Calculated properties

Within PBE+D3(BJ), selenium dioxide (SeO2) (Pmc21, orthorhombic) (-1% equibiaxial strain in (001)) is found to have a maximum first-shell bond length around selenium of 1.831 Å and a strain perpendicular to the (001) plane of 1.106 %. Cu3TaSe2S2 (Cmm2) was studied in GGA-PBEsol, where its maximum first-shell bond length around selenium equals 2.463 Å. SnPb3Se4 (Cmmm, orthorhombic) (+1.5% equibiaxial strain in (001)) was studied in GGA-PBE, where its maximum first-shell bond length around selenium equals 3.161 Å and its strain perpendicular to the (001) plane equals -1.101 %. HfPtSe4 (P2/m) (-1.2% biaxial strain in the (100) plane) was studied in PBE+D3(BJ), where its maximum first-shell bond length around selenium equals 2.659 Å and its strain perpendicular to the (100) plane equals 1.050 %. Within PBE+D3(BJ), NbW2MoSe8 (Imm2, orthorhombic) (+0.75% equibiaxial strain in (010)) is found to have a maximum first-shell bond length around selenium of 2.577 Å and a strain perpendicular to the (010) plane of -0.295 %. Within PBE+D3(BJ), HfZrSe4 (C2/m, monoclinic) (uniaxially strained by -3% along [100]) is found to have a maximum first-shell bond length around selenium of 2.683 Å and an average transverse strain of 0.676 %. GeSSe (Cc) (-1% uniaxial strain along [001]) was studied in GGA-PBE, where its maximum first-shell bond length around selenium equals 2.397 Å and its average transverse strain equals 0.303 %. Within PBE+D3(BJ), MoSSe (Cm) (at 2 GPa) is found to have a maximum first-shell bond length around selenium of 2.522 Å and a ΔV/V0 of -3.456 %. Within GGA-PBE, Ca2SeSO6 (Pmn21, orthorhombic) (+3.6% equibiaxial strain in (001)) is found to have a maximum first-shell bond length around selenium of 1.731 Å and a strain perpendicular to the (001) plane of -4.075 %. Within GGA-PBE, In4Te2SeS (Cm) (-0.75% biaxial strain in the (100) plane) is found to have a maximum first-shell bond length around selenium of 2.659 Å and a strain perpendicular to the (100) plane of 0.730 %. Within r²SCAN, MgZn2Se3 (Imm2, orthorhombic) (uniaxially strained by +4.5% along [001]) is found to have a maximum first-shell bond length around selenium of 2.583 Å and an average transverse strain of -1.657 %. NbW3S7Se (Pm, monoclinic) (uniaxially strained by +2% along [100]) was studied in PBE+D3(BJ), where its maximum first-shell bond length around selenium equals 2.553 Å and its average transverse strain equals -0.303 %.